Simulation summary

alpha2-AlTi3, (30-31)-oriented surface
functional: r2SCAN
surface energy: 2.19 J/m2

Ag6MgSn (P4/mmm), (100)-oriented surface
functional: r2SCAN
surface energy: 0.86 J/m2